First-principles data

Formula & Space group & Functional & V/N [Å³/atom] \\
\hline
Ge₇S₃Se₄ & R3m & DFT (LDA) & 20.4 \\